Computed values

- amorphous InGaZnO4 (cooled at 270 K/ps), Ga atom (neighbours O at 1.82, 1.83, 1.87 and 1.89 Å; nearest metal In at 3.01 Å; 2.6 Å from the defect) at interstitial H (charge +1; as a hydroxyl; nearest metals Zn at 2.4 Å, Zn at 2.5 Å, Zn at 2.6 Å, Ga at 2.6 Å and In at 2.6 Å): LAK on r2SCAN geometries (remark: such values missed their lab check; a learned potential made the glass) quadrupole interaction constant C_Q of the ⁷¹Ga nucleus -18.3 MHz, quadrupolar asymmetry 0.78
- α-cristobalite SiO2(101) terminated by 4.9 non-geminal single silanol groups per nm², reaction O-Hf(NEtMe)2(OH)* + H2O → O-Hf(NEtMe)(OH)2* + HNEtMe (co-reactant's ligand exchange; following O-H* + Hf(NEtMe)4 → O-Hf(NEtMe)3* + HNEtMe and then O-Hf(NEtMe)3* + H2O → O-Hf(NEtMe)2(OH)* + HNEtMe; the grafted Hf is bonded to one O and one OH of the surface), A = 1.63 nm² per surface cell: transition-state theory on RPBE//r2SCAN+rVV10 (remark: r2SCAN+rVV10 missed its lab check on barriers; a lower path may exist) log10(k/s⁻¹) from the adsorbed state at 300 °C 6.4, log10(k/s⁻¹) from the adsorbed state at 400 °C 7.2